Computed values

A Ga atom (neighbours O at 1.80, 1.81 and 1.88 Å; nearest metal In at 2.93 Å; 1.71 Å from the defect) with the most spin in its sphere at an O vacancy (charge +1; the missing O was bonded to 2 In and 1 Ga; nearest metals Ga at 1.7 Å, In at 1.9 Å, In at 2.4 Å, Zn at 3.2 Å and Zn at 3.3 Å) in a-InGaZnO$_4$ (cooling rate 3 K/ps) was studied in LAK on r2SCAN geometries (remark: not checked against measurements; a learned potential made the glass; the isotropic part lacks core polarization; this form is never the stable one in HSE06), where its isotropic hyperfine parameter for ⁶⁹Ga equals 1161 MHz, its gallium-69 principal hyperfine value of least magnitude equals 1087 MHz, its intermediate-magnitude principal value of the ⁶⁹Ga hyperfine tensor equals 1092 MHz and its largest-magnitude principal component of the gallium-69 hyperfine interaction equals 1305 MHz.

Within r2SCAN, C14 SrMg$_2$ (#194) (r2SCAN-optimized geometry) is found to have a mean Fermi velocity v$_F$ of 5.34 ×10⁵ m/s.

Within r2SCAN, V_O near the GeO$_2$/Ge(001) interface (5.1 Å into the amorphous GeO2 from interface 2, total charge 0, reaction: Ge-Ge + H2 → Ge-H + H-Ge) (remark: one path at one site in one model; may include a change elsewhere in the stack; not checked against measurements) is found to have a barrier for the forward reaction of 1.54 eV, an E$_a$,rev of 2.44 eV and a total-energy change from initial to final state of -0.90 eV.

Within transition-state theory on PBE0-D3(BJ), the gas-phase reaction MoCl4 + H2 → MoHCl3 + HCl (remark: not checked against measurements; oxidative addition wasn't searched) is found to have a log10(k′/s⁻¹), with k′ the pseudo-first-order rate constant at 100 Pa co-reactant and 200 °C of -8.2, a log10(k′/s⁻¹), with k′ the pseudo-first-order rate constant at 100 Pa co-reactant and 300 °C of -5.9 and a log10(k′/s⁻¹), with k′ the pseudo-first-order rate constant at 100 Pa co-reactant and 400 °C of -4.3.

an added Zn atom in a-Si$_3$N$_4$ (q = 0, average of the lowest-energy sites of the cells) was studied in r2SCAN (remark: not checked against measurements; a learned potential made the glass; the guest binds to a flaw of the glass in some cells), where its incorporation energy with respect to bulk Zn equals 0.69 eV and its solution energy relative to a free zinc atom equals -0.79 eV.

The reaction SiH2(g) → SiH2* (addition to dangling bonds; the Si atom bridges the two sites) at the two atoms of the upper terrace's last dimer (bare Si and bare Si) on clean Si(001)-2×1 with rebonded SB steps (4.73 nm² cell) was studied in r2SCAN+rVV10 (remark: the steps were kept buckled, though a level form with spins is lower in some methods), where its minimum length of the two newly formed Si-Si bonds in the product state equals 2.33 Å and its length of the longer of the two new Si–Si bonds in the product equals 2.33 Å.

Within HSE06, F on O's site in amorphous In-Ga oxide (In:Ga = 1:5) (at an O site originally bonded to Ga at 1.85 Å, Ga at 1.85 Å, Ga at 1.89 Å) (remark: a learned potential made the glass; not checked against measurements; one site in one model) is found to have a ΔE$_{rxn}$ of O vacancy filling (½F$_2$ reference, charge 0 → +1, E$_F$ = E$_C$, negative when favored) of -4.03 eV and a ΔE$_{rxn}$ of O vacancy filling (½F$_2$ reference, charge +2 → +1, E$_F$ = E$_C$, negative when favored) of -4.76 eV.

Ti-doped tetragonal HfO$_2$ (P42/nmc) with 6.25% of the cation sites substituted (film constrained in plane to the (001) net of the polar phase, biaxially strained by -3%, own lowest-energy orientation, alloy modeled by one Hf$_{30}$Ti$_2$O$_{64}$ SQS) was studied in r2SCAN+rVV10 (remark: the tetragonal cell is distorted, and is tetragonal only on average), where its density (ρ) equals 10.377 g/cc and its effective polar phonon frequency ω$_{eff}$ equals 249 1/cm.

cyclo[C(CH$_2$CH$_3$)CH$_2$CH$_2$CH$_2$CH]* → cyclo[C(CH$_2$CH$_3$)CH$_2$CH$_2$CHCH]* + H* on Ru(0001) was studied in optB88-vdW//rev-vdW-DF2 (remark: not checked against measurements), where its Δ$_r$E for separately adsorbed species equals -0.40 eV.

the reaction SiH$_3$Cl(g) + SiH$_4$(g) → Si$_2$H$_6$(g) + HCl(g) was studied in ωB97X-D3(BJ), where its S(TS) − S(separated reactants) at 298 K and 1 bar on the singlet spin surface equals -125.0 J/(mol K) and its vibrational zero-point component of Δ‡H on the singlet PES referenced to the separated reactants equals -0.5 kJ/mol.

Within rev-vdW-DF2 on r2SCAN+rVV10 geometries, the reaction P-O + H2O → P-OH + H-O of one molecule with one P-O bond in Si$_{32}$P$_4$O$_{74}$ model of phosphosilicate glass with one phosphorus atom per eight silicon atoms (at a typical P–O–P linkage of 133°, breaking bond 1.59 Å, target P bonded to 4 O, leaving O to 2 P) (remark: barely checked against measurements; the glass is a bond-switching model; probably about 0.2 eV too low, to judge by coupled cluster on molecules; the highest of 2 saddles; the H passes by way of another atom; a higher saddle may lie on the way) is found to have an E(TS) − E(free molecule) − E(empty glass) of 1.38 eV and a barrier to reaction from the molecule's energetically most favourable state beside the bond of 1.86 eV.

one added water molecule (whole or as two hydroxyls) in amorphous In-Zn oxide (In:Zn = 1:2) was studied in HISS (remark: a learned potential made the glass; not checked against measurements, and a related check on crystals missed), where its standard deviation over sites beside voids of the energy as two hydroxyls less that as the whole molecule equals 0.48 eV.

the reaction Ti(N(CH3)2)3(Cp)* → Ti(N(CH3)2)2(Cp)* + N(CH3)2* on Si-terminated C54-TiSi2(111) was studied in harmonic transition-state theory on r2SCAN+rVV10//rev-vdW-DF2 (remark: the same calculation in rev-vdW-DF2 missed its lab check on barriers), where its log10 k$_{fwd}$ (s⁻¹) at 200 °C equals 4.4, its log10 k$_{fwd}$ (s⁻¹) at 300 °C equals 5.9, its log10 k$_{fwd}$ (s⁻¹) at 400 °C equals 6.9, its log10(k$_{rev}$/s⁻¹) at 300 °C, per site at unit coverages equals -0.9 and its log10 of the reactive sticking coefficient at 300 °C equals -3.4.

Within PBEsol, Mn at the coincidence interface of Cu(111) with Ta-terminated WC-type TaN(0001) (one solute atom per 0.66 nm², matched at 4:3 surface cells, rotated by 30°, TaN strained by -0.6% and -0.6%) (remark: not checked against measurements; an idealized interface, with no sites tried inside the TaN) is found to have an E$_{seg}$,min (from a bulk Cu substitutional site, negative if bound) of -0.04 eV.

Within ωB97M-V//ωB97X-D3(BJ), the gas-phase dissociative ionization e⁻ + C6H5Br → Ph + Br⁺ + 2 e⁻ (parent molecule: bromobenzene) is found to have a thermochemical reaction threshold ΔE(0 K) of 15.18 eV.

Within transition-state theory with Eckart tunneling on ωB97M-V//ωB97X-D3(BJ), gas-phase ligand exchange between NbF$_5$ and SiH$_2$I$_2$ to form NbF$_4$I and SiH$_2$FI (remark: not checked against measurements) is found to have a log10(k$_∞$/k$_{coll}$) at 100 °C of -12.1, a log10(k$_∞$/k$_{coll}$) at 200 °C of -10.7, a log10(k$_∞$/k$_{coll}$) at 300 °C of -9.8 and a log10(k$_∞$/k$_{coll}$) at 400 °C of -9.1.

Within r2SCAN ΔSCF, a Zn atom (neighbours O at 1.91, 1.96 and 2.01 Å; H at 1.71 Å; nearest metal Zn at 2.89 Å; 1.71 Å from the defect) at interstitial H (charge -1; as H on metal; nearest metals Zn at 1.7 Å, In at 1.8 Å, In at 2.7 Å, Zn at 3.3 Å and In at 3.4 Å) in amorphous In-Ga-Zn oxide (In:Ga:Zn = 1:3:6) (remark: not checked against measurements; a learned potential made the glass; usually not the lowest form at this charge; without the cell's charged background, about 0.2 eV higher per unit of positive charge) is found to have a ΔBE(Zn 2p) relative to the Zn mean in the defect-free film of -0.04 eV.

Within ωB97M-V//r2SCAN+rVV10, Sn(OMe)4 adsorbed on hydroxylated α-Al2O3(0001), with 15.3 bridging OH per nm² (coverage 0.73 × 10¹⁴ cm⁻², molecular state) (remark: not checked against measurements) is found to have an adsorption energy (negative if bound) of -2.02 eV.

The reaction O-H* + HfCl4 → O-HfCl3* + HCl at a full inhibitor layer of (dimethylamino)trimethylsilane (bound by SiMe3(NMe2) + H* → SiC3H9* + C2H7N; 2.8 per nm²), less one molecule per cell, on OH-terminated amorphous SiO$_2$ (4.1 OH nm⁻²) (1.45 nm² supercell, gas pressure 10 Pa) was studied in transition-state theory on ωB97M-V//r2SCAN+rVV10 (remark: not checked against measurements; one patch of a glass that a learned potential made; the slab has a lower form; with estimated vibrations), where its Arrhenius activation energy for reaction from the adsorbed state (250 °C) equals 0.81 eV, its decadic logarithm of the rate coefficient in s⁻¹ for reaction out of the adsorbed state at 250 °C equals 5.3, its log10 k$_r$ (reverse reaction, k$_r$ in s⁻¹) at 250 °C equals 10.0, its −k$_B$ d ln k$_{des}$/d(1/T) of the gaseous product at 250 °C equals 0.37 eV, its decadic logarithm of the rate constant for release of the gaseous product from the surface in s⁻¹ at 250 °C equals 12.1 and its decadic logarithm of the reaction probability per incident molecule at 250 °C equals -1.9.

Within r2SCAN+rVV10, the reaction Al-O + H2O → Al-OH + H-O of one molecule with one Al-O bond in amorphous Zr2Al2O7 (at one 1.81 Å bond picked for a low transition state, with the attacked Al bonded to 5 O, and the leaving O to 1 Al and 2 Zr at angles of 101° and 125° to the bond) (remark: a learned potential made the glass; the attacked bond doesn't fully break) is found to have a calculated Γ-point band gap of the cell at the transition state of 4.03 eV and a calculated cell bandgap at the Γ point after the reaction of 3.92 eV.

Within r2SCAN+rVV10, an isolated Rh adatom at an Sb-alloyed B-type step edge on Rh(111) (Sb in alternate edge sites) (remark: this method missed its lab check on barriers; the adatom is metastable, as it's lower once it enters or rearranges the surface; the slab's magnetism may be an artefact; the added element's arrangement is assumed) is found to have an upper-terrace surface diffusion activation energy, hop mechanism of 0.202 eV, an E$_a$ for hopping along the step foot of 0.631 eV, an energy barrier for an adatom at the upper step edge to hop down to the lower terrace of 1.019 eV, an additional step-edge barrier for hopping down, taken as descent saddle energy minus terrace saddle energy of 0.818 eV, an E$_a$ for step descent by exchange (initial state at the upper step edge) of 0.622 eV and an E$_{ES}$ (exchange), descent saddle relative to terrace saddle of 0.420 eV.

Within RPBE//rev-vdW-DF2, the reaction Mo(NH3)* → Mo(NH2)* + H* on Mo/N-terminated β-Mo2N(001) (remark: this method puts whole depositions too far uphill) is found to have a Δ$_r$E for separately adsorbed species of -0.24 eV.

O_i defect in amorphous In-Ga-Zn oxide, cation ratio In:Ga:Zn = 1:4:1 (at a site where it rests at charge 0 as a peroxide ion, with O bonded to Ga at 1.89 Å, In at 2.11 Å, and O bonded to Ga at 1.94 Å, Zn at 2.10 Å, Fermi level at the conduction band minimum, against ½O2) was studied in r2SCAN (remark: a learned potential made the glass; not checked against measurements, and a related check on crystals missed; a single hole may be bound too weakly; one site in one model), where its defect formation energy, q = -1 equals -0.26 eV.

SiClF$_3$* → SiClF$_2$* + F* on the Si-terminated TaSi$_2$(10$\bar{1}$2) surface was studied in optB88-vdW//rev-vdW-DF2 (remark: the same calculation in rev-vdW-DF2 missed its lab check; the saddle is mainly another motion than the bond's breaking), where its forward activation barrier from the adsorbed reactant equals 0.61 eV and its transition-state energy referenced to the vapour-phase reactant equals 0.25 eV.

The reaction SiMe2(nBu)(NMe2) → C8H20NSi* + H* (by C-H scission, on the surface's metal atoms; SiMe2(nBu)(NMe2) = butyl(dimethylamino)dimethylsilane) on bare TiN(100) (1.16 nm² cell) was studied in optB88-vdW//r2SCAN+rVV10 (remark: r2SCAN+rVV10 missed its lab check on barriers; crowded by its periodic images), where its energy barrier with respect to the adsorbed state equals 1.55 eV and its E$_{TS}$ relative to the separated reactants equals 0.04 eV.

Within CCSD(T)//ωB97X-D3(BJ), the gas-phase dissociative electron attachment e⁻ + Mo(OEt) → Mo + OEt⁻ (remark: not checked against measurements) is found to have a thermochemical reaction threshold ΔE(0 K) of 1.41 eV.

Within r2SCAN + T-matrix and Boltzmann transport, a nickel interstitial defect ($\mathrm{Ni_{i}}$) in cubic AlSb (#216) (defect conc. 1E20/cm³, charge 0) (remark: this method missed its lab check) is found to have a lattice thermal conductivity κ$_L$ at 300 K with the defect modeled as a massless force-constant perturbation of 34.8 W/(m K).

Within r2SCAN, a Zn atom (bonded to 4 O; 3.23 Å from the defect) at an O vacancy holding one H (charge +1; as H on metal; the missing O was bonded to 1 Ga and 2 Zn; nearest metals Ga at 1.8 Å, Zn at 2.0 Å, Zn at 2.3 Å, Zn at 2.9 Å and Zn at 3.2 Å) in amorphous In-Ga-Zn oxide (In:Ga:Zn = 5:1:3) (remark: such values missed their lab check; a learned potential made the glass) is found to have a ⁶⁷Zn quadrupolar coupling constant C_Q of 12.1 MHz and an asymmetry η$_Q$ of the quadrupole coupling tensor of 0.20.

the gas-phase dissociative electron attachment e⁻ + n-C6H14 → nBu + C2H5⁻ (parent molecule: hexane) was studied in CCSD(T)//ωB97X-D3(BJ) (remark: not checked against measurements), where its thermochemical reaction threshold ΔE(0 K) equals 3.96 eV.

the gas-phase abstraction reaction of ZrCl$_4$ with SiCl$_3$ to give ZrCl$_3$ and SiCl$_4$ was studied in ωB97M-V//ωB97X-D3(BJ) (remark: this method missed its lab check on transition metals' reaction enthalpies), where its H(products) − H(reactants) at 298 K equals 6.6 kJ/mol, its reaction Gibbs energy Δ$_r$G at 100 °C and 1 bar equals 10.1 kJ/mol, its reaction Gibbs energy Δ$_r$G at 200 °C and 1 bar equals 11.2 kJ/mol, its reaction Gibbs energy Δ$_r$G at 300 °C and 1 bar equals 12.2 kJ/mol and its reaction Gibbs energy Δ$_r$G at 400 °C and 1 bar equals 13.3 kJ/mol.

the surface reaction Ta(C$_2$H$_5$)Br$_4$_ads + H_ads → TaBr$_4$_ads + C$_2$H$_6$_ads on Al-terminated Al$_3$Ta(110) was studied in r2SCAN+rVV10//rev-vdW-DF2 (remark: this method puts whole depositions too far uphill), where its Δ$_r$E for separately adsorbed species equals -1.44 eV.

F on O's site in amorphous In-Ga oxide (In:Ga = 3:1) (at an O site originally bonded to Ga at 1.85 Å, In at 2.17 Å, In at 2.31 Å, In at 2.32 Å) was studied in r2SCAN (remark: a learned potential made the glass; not checked against measurements; one site in one model), where its ΔE$_{rxn}$ of O vacancy filling (½F$_2$ reference, charge 0 → +1, E$_F$ = E$_C$, negative when favored) equals -4.76 eV and its ΔE$_{rxn}$ of O vacancy filling (½F$_2$ reference, charge +2 → +1, E$_F$ = E$_C$, negative when favored) equals -4.47 eV.